r²SCAN gives trigonal MgPbSnS3 (No. 156) a lattice parameter along the a axis of 3.991 Å, a cell parameter along the c axis of 9.992 Å, a D_calc of 5.377 g/cc and a nearest-neighbor distance averaged over all atoms of 2.792 Å.
r²SCAN predicts that orthorhombic Ti5C2N3 (No. 71) (biaxially strained by -1.5% in the (001) plane) has a lattice parameter along the a axis of 2.974 Å, a b-axis lattice constant of 4.204 Å, a cell parameter along the c axis of 15.23 Å, a D_calc of 5.326 g/cc, a nearest-neighbor distance averaged over all atoms of 2.102 Å and a minimum distance from Ti to its nearest neighbors of 2.102 Å.
r²SCAN predicts that tetragonal Pt4CoCuAl6 (No. 139) (biaxially strained by +1% in the (001) plane) has a lattice parameter along the a axis of 4.353 Å, a cell parameter along the c axis of 17.39 Å, a D_calc of 10.73 g/cc, a nearest-neighbor distance averaged over all atoms of 2.582 Å, a minimum distance from Al to its nearest neighbors of 2.559 Å and a relative change in the (001) interplanar spacing of -1.356 %.
HSE predicts that BaAl2TiO6 (R32) has a lattice parameter along the a axis of 5.274 Å, a cell parameter along the c axis of 13.39 Å, a D_calc of 5.177 g/cc and a nearest-neighbor distance averaged over all atoms of 1.904 Å.
HSE predicts that cubic Ba2BiTaO6 (pressurized to 10 GPa) has a lattice parameter along the a axis of 8.417 Å, a D_calc of 8.471 g/cc, a nearest-neighbor distance averaged over all atoms of 2.190 Å, a minimum distance from Ta to its nearest neighbors of 1.955 Å, a maximum distance from Ta to its first-shell neighbors of 1.955 Å and a volumetric strain of -5.972 %.
r²SCAN predicts that a freestanding sheet of MoReSe4 has a lattice parameter along the a axis of 3.262 Å, a b-axis lattice constant of 5.798 Å, a nearest-neighbor distance averaged over all atoms of 2.510 Å, a vertical distance between the top and bottom atoms of 3.506 Å, a minimum distance from Se to its nearest neighbors of 2.490 Å and a maximum distance from Se to its first-shell neighbors of 2.598 Å.
r²SCAN predicts that orthorhombic Si4Ge3Sn (No. 25) (biaxially strained by +1.5% in the (010) plane) has a lattice parameter along the a axis of 4.062 Å, a b-axis lattice constant of 7.967 Å, a cell parameter along the c axis of 5.740 Å, a D_calc of 4.014 g/cc, a nearest-neighbor distance averaged over all atoms of 2.437 Å and a minimum distance from Sn to its nearest neighbors of 2.570 Å.
r²SCAN gives cubic ZrPdAuIn (No. 216) (biaxially strained by +2% in the (111) plane) a lattice parameter along the a axis of 6.733 Å, a D_calc of 11.10 g/cc, a nearest-neighbor distance averaged over all atoms of 2.837 Å, a minimum distance from Zr to its nearest neighbors of 2.839 Å, a maximum distance from Zr to its first-shell neighbors of 2.940 Å and a relative change in the (111) interplanar spacing of -1.573 %.
GGA-PBEsol predicts that purple plague (AuAl2) (Fm-3m) has a lattice parameter along the a axis of 6.000 Å, a D_calc of 7.715 g/cc and a nearest-neighbor distance averaged over all atoms of 2.598 Å. Measurements on it find a = 6 Å (fluorite, 298 K) and a density of 7.5 g/cm³ (C1).
GGA-PBEsol predicts that hexagonal LaCo4B (No. 191) (spin-paired calculation) has a lattice parameter along the a axis of 5.002 Å, a cell parameter along the c axis of 6.775 Å, a D_calc of 8.718 g/cc and a nearest-neighbor distance averaged over all atoms of 2.249 Å. Experiment gives LaCo4B (CeCo4B type, P6/mmm) a = 5.172 Å (298 K).
HSE06+D3 gives monoclinic C14H4S12 (No. 4) (-1.6% [100] uniaxial strain) a lattice parameter along the a axis of 6.381 Å, a b-axis lattice constant of 18.23 Å, a cell parameter along the c axis of 9.045 Å, a D_calc of 1.859 g/cc, a nearest-neighbor distance averaged over all atoms of 1.432 Å and a minimum distance from S to its nearest neighbors of 1.732 Å.
r²SCAN predicts that orthorhombic Ti3MoCo2Si3 (No. 38) (biaxially strained by +1% in the (001) plane) has a lattice parameter along the a axis of 3.481 Å, a b-axis lattice constant of 10.87 Å, a cell parameter along the c axis of 6.494 Å, a D_calc of 5.968 g/cc, a nearest-neighbor distance averaged over all atoms of 2.422 Å and a minimum distance from Co to its nearest neighbors of 2.295 Å.
rev-vdW-DF2 gives 1T-vanadium(IV) telluride (No. 164) (spin-paired calculation) a lattice parameter along the a axis of 3.594 Å, a cell parameter along the c axis of 6.572 Å, a D_calc of 6.913 g/cc and a nearest-neighbor distance averaged over all atoms of 2.687 Å. Experimentally, VTe2 (CdI2 type, P-3m1) has a = 3.689, c = 6.405 Å.
r²SCAN gives orthorhombic CdHgSSe (No. 25) a lattice parameter along the a axis of 4.273 Å, a b-axis lattice constant of 4.276 Å, a cell parameter along the c axis of 6.021 Å, a D_calc of 6.401 g/cc and a nearest-neighbor distance averaged over all atoms of 2.588 Å.
r²SCAN gives rhombohedral Mg4PdZn2 (No. 166) a lattice parameter along the a axis of 4.537 Å, a cell parameter along the c axis of 21.75 Å, a D_calc of 4.297 g/cc and a nearest-neighbor distance averaged over all atoms of 2.717 Å.
r²SCAN gives tetragonal Pb4SSe2Te (No. 119) a lattice parameter along the a axis of 6.239 Å, a cell parameter along the c axis of 12.44 Å, a D_calc of 7.863 g/cc and a nearest-neighbor distance averaged over all atoms of 3.038 Å.